Calculated properties

* hafnium orthosilicate (space group Cmmm), (010)-oriented surface, 16.3 Å film: MS2 (remark: doubtful: it includes the strain energy of another functional's geometry) surface energy per unit area 1.44 J/m²
* Cu2ZnPbS4 (space group I-4), (100)-oriented surface, 8.3 Å film: PBE mean NN distance 2.316 Å, geometric slab thickness excluding atomic radii 7.676 Å, minimum interatomic distance 2.124 Å
* GaAlB2N4 (space group P3m1), (11-20)-oriented surface, 7.2 Å film: LDA CBM depth below vacuum 3.18 eV
* monoclinic AlNbO4 (space group C2/m), (100) surface, 5.8 Å film: PBE surface energy per unit area 0.55 J/m²
* thallium gallium ditelluride (space group I4/mcm): PBEsol Voigt–Reuss–Hill shear modulus 16.77 GPa, Young's modulus (Voigt–Reuss–Hill average) 42.26 GPa, elastic stiffness coefficient c11 43.39 GPa, elastic stiffness coefficient c12 19.39 GPa, elastic stiffness coefficient c13 18.09 GPa, elastic stiffness coefficient c33 71.08 GPa
* m-lithium metazirconate, (010)-oriented surface, 13.6 Å film: BLYP IP 5.03 eV
* In3AlGa2Se6, isolated sheet: PBEsol (remark: doubtful) IP 5.99 eV
* GaAlSb2 (space group P3m1), (11-20) surface, 6.6 Å film: PBE0@PBE CBM depth below vacuum 4.04 eV
* AgAl5S8 (space group F-43m), neutral Ag(S) (next to 1 Ag and 3 Al), 28-atom cell, from the pure elements: vdW-DF-cx (remark: doubtful: it includes the strain energy of another functional's geometry) formation enthalpy 4.38 eV
* AgCu2Sn (space group Cmcm): BLYP (remark: doubtful: it includes the strain energy of another functional's geometry) E_form 0.28 eV/atom
* SnSeS, isolated sheet: PBEsol (remark: doubtful: the cell and its end members may not have kept one structure) ΔE_mix vs. isostructural 2D SnSe2 and 2D SnS2 3.807 meV per atom
* ZrWCO (space group R3m), Hf(Zr), 1 in 7: r²SCAN density of states within about 0.4 eV of the Fermi energy 0.311 states/eV per atom
* cobalt aluminum oxide (space group Fd-3m): PBE maximum atom-resolved spin moment 2.575 μ_B; vs experiment: ordered moment = 1.9 μB (spinel, for Co, collinear, along [001])
* Al2S3 (space group R-3c): WC Voigt–Reuss–Hill shear modulus 56.82 GPa, Young's modulus (Voigt–Reuss–Hill average) 143.6 GPa, elastic stiffness coefficient c11 181.7 GPa, elastic stiffness coefficient c12 67.45 GPa, elastic stiffness coefficient c13 58.15 GPa, elastic stiffness coefficient c33 181.7 GPa
* Ga4Al2PN5 (space group C2): PBEsol E_form -0.64 eV/atom
* SnSi4C5 (space group P3m1), neutral Vac(Sn), 40-atom cell, from the pure elements: r²SCAN+rVV10 (remark: doubtful: it includes the strain energy of another functional's geometry) formation enthalpy 4.08 eV